First-principles data

According to r2SCAN meta-GGA, the (110) surface of AgCd2AlO4 (Pmn21) has a surface energy of 0.76 J/m2.
At the HSE06, as a correction to r²SCAN+rVV10 level, the RbCuZrTe3(001) surface (P21/m) (remark: about 2.5 eV less on a face of like energy) shows an ionisation energy by HSE06 of 4.96 eV and an electron affinity by HSE06 of 4.46 eV.
According to r2SCAN meta-GGA, Ca3Al3N5 (P-1) has an electronic permittivity by r2SCAN of 4.80.
At the r2SCAN meta-GGA level, the NaAl12(101) surface (I4/mmm) shows a surface energy of 0.80 J/m2.
According to DFT (PBEsol), Co5Al6 (Immm) has a volume of 12.1 Å³/atom.
At the r2SCAN meta-GGA level, Ag3Rh2IrS6 (C2/m) shows a density of 6.51 g/cm³, an energy above competing phases of 0 meV/atom and a cohesive energy of 4.14 eV/atom.
According to an optimally tuned hybrid (PBE-based), monoclinic strontium zinc tungstate has a tuned share of exact exchange at short range of 23.9 % and a spread of the Wannier function that it's tuned on of 1.24 Å².
At the r²SCAN+rVV10 level, Li3In (Fm-3m) shows a shear modulus of 16 GPa and a Young's modulus of 39 GPa.
At the HSE06 hybrid DFT level, Na3B5O8S (P21/c) shows a computed band gap of 5.21 eV.
According to r2SCAN meta-GGA, MgTeO4 (P2/c) has a density of 5.43 g/cm³, an energy above competing phases of -54 meV/atom and a cohesive energy of 4.33 eV/atom.
According to r²SCAN+rVV10, CuZn3AlS5 (P1) has a shear modulus of 35 GPa and a Young's modulus of 93 GPa.
At the r²SCAN+U level, LaSm3Fe4O12 (Pm) (remark: 4f moments left out) shows a largest atomic moment of 3.93 μB, a magnetisation of 0.00 T and a lead of parallel spins over the best other order of -222 meV per magnetic atom.